DFT results

Task: estimate the harmonic transition-state theory on RPBE//rev-vdW-DF2 result for CH3N(C)CH3* + O* → CH3N(C)CH2* + OH* on Ru(0001).
Answer: log10 of the forward rate constant in s⁻¹ at 200 °C, per site at unit coverages -2.7, log10 of the forward rate constant in s⁻¹ at 300 °C, per site at unit coverages 0.1, log10 of the forward rate constant in s⁻¹ at 400 °C, per site at unit coverages 2.1 and log10 of the reverse rate constant in s⁻¹ at 300 °C, per site at unit coverages 7.3

Q: What does DFT (PBEsol) give for orthorhombic antipolar ZrO2 (space group No. 61, Pbca) containing indium on 3.12% and tantalum on 3.12% of its cation sites (fully relaxed, single Zr30InTaO64 SQS) (remark: not checked against measurements)?
A: The short lattice constant of the pseudocubic cell is 5.019 Å, the middle pseudocubic lattice parameter is 5.071 Å and the longest pseudocubic lattice parameter is 5.245 Å.

Task: estimate the B3LYP-D4/C-PCM result for the first intermediate in the aqueous cleavage of the Ge-O bond of Ge(OH)2F-OGe(OH)3 (a cluster model of GeO2) by H2O2 (keeping its O-O bond) (3 further explicit waters, etchant at 1 mol/L, associative path; at this point: adduct).
Answer: Ge–O(leaving group) distance 1.798 Å

Q: What does HSE06 on r2SCAN+rVV10 geometries give for Er-doped m-ZrO2 (P21/c), 6.25 cat% Er, with 1.56% compensating O vacancies (ε_xx = ε_yy = +2% referred to the polar phase's (111) plane, this phase's own lowest-energy orientation, one SQS realization, Zr30Er2O63) (remark: not checked against measurements; 4f levels left out)?
A: The calculated VBM–CBM gap (counting any defect levels) is 5.12 eV.